| Formula | Case | Theory | Remark | Specific resistance of one spin channel alone (spin up) [fΩ m²] | Specific resistance of one spin channel alone (spin down) [fΩ m²] |
|---|---|---|---|---|---|
| Mn at the Σ7(321)[-111] symmetric tilt GB in fcc Cu | substitutional (Cu replaced), solute loading 4.18 atoms per nm² | r2SCAN + Landauer transport | this method missed its lab check on pure metals' clean boundaries; the solute changed the boundary's structure; the functionals differ widely on the added resistance; what a magnetic solute adds depends strongly on the functional; may not be converged | 0.312 | 0.522 |